Formula; Space group; Theory; Volume [Å³/atom]
PbSi2Ge3; P3m1; PET-OMat-S (machine-learned potential); 25.3